First-principles data

1. monoclinic W3SeS5 in Cm, #8: the study of doping limits (r2SCAN+rVV10, against HSE06's band edges) n-type Fermi-level pinning position below the conduction band edge -0.94 eV, Fermi-level limit for hole doping, measured upward from the top of the valence band -1.38 eV
2. NiCr2Te3 in R-3c: DFT (r2SCAN) shear modulus G 25 GPa, elastic modulus (E) 67 GPa